monoclinic hafnium oxide, tin–nitrogen defect pair (Sn_Hf–N_i), charge 0, spin 1/2, about C1 symmetry, nucleus: Sn with 5 O at 2.02 to 2.14 Å and 1 N at 2.09 Å, part of the defect, 2.09 Å from the atom with the most spin
functional: DD-PBE0 on HSE06 geometries
site spin magnetisation (Voronoi-cell integration): -0.003 electrons

diamond cubic silicon, aluminum–selenium defect pair (Al_Si–Se_Si), charge 0, spin 1/2, about C3v symmetry, nucleus: Si with 4 Si at 2.36 Å, 4.5 Å from the atom with the most spin, mean of 3 alike
functional: DD-PBE0 on HSE06 geometries
remark: probably depends on the cell's size
site spin magnetisation (Voronoi-cell integration): 0.001 electrons

3C-silicon carbide (F-43m, No. 216), iron-on-silicon substitution (Fe_Si), 3C polytype, charge -1, spin 5/2, about Td symmetry, nucleus: Si with 4 C at 1.85 to 1.89 Å, 3.08 Å from the atom with the most spin, mean of 12 alike
functional: PBEsol on HSE06 geometries
site spin magnetisation (Voronoi-cell integration): 0.030 electrons

monoclinic ZrO2 (P21/c), Ni on Zr's site, charge 0, spin 1, about C1 symmetry, nucleus: Ni with 6 O at 1.86 to 2.18 Å, part of the defect and with the most spin
functional: DD-PBE0 on HSE06 geometries
remark: a lower, rearranged state exists
site spin magnetisation (Voronoi-cell integration): 0.978 electrons

zinc-blende InP (F-43m), N on P's site next to a vacancy of In, charge -2, spin 1/2, about Cs symmetry, nucleus: In with 4 P at 2.53 to 2.60 Å, 6.37 Å from the atom with the most spin, mean of 2 alike
functional: r2SCAN on HSE06 geometries
site spin magnetisation (Voronoi-cell integration): 0.008 electrons

alpha-quartz silica (P3_221, No. 154), gallium–potassium defect pair (Ga_Si–K_i), charge +1, spin 1/2, about C1 symmetry, nucleus: Si with 4 O at 1.59 to 1.69 Å, 1.69 Å from the atom with the most spin
functional: r2SCAN on HSE06 geometries
remark: HSE06, which gave the structure, may spread the hole too far
site spin magnetisation (Voronoi-cell integration): -0.010 electrons

wurtzite gallium nitride, aluminum–fluorine defect pair (Al_Ga–F_N), charge +1, spin 1/2, about Cs symmetry, nucleus: Ga with 4 N at 1.94 to 1.95 Å, 3.13 Å from the atom with the most spin, mean of 2 alike
functional: PBEsol on HSE06 geometries
remark: this charge is never the stable one
site spin magnetisation (Voronoi-cell integration): 0.008 electrons